Calculated properties

compound	symmetry	functional	remark	energy relative to the composition-weighted average of CdBiGaS<sub>4</sub> and CdSbGaS<sub>4</sub> in their I-4 forms [meV per atom]
Cd<sub>2</sub>BiSbGa<sub>2</sub>S<sub>8</sub>	C2	PBE+D4	doubtful: it includes the strain energy of another functional's geometry	0.400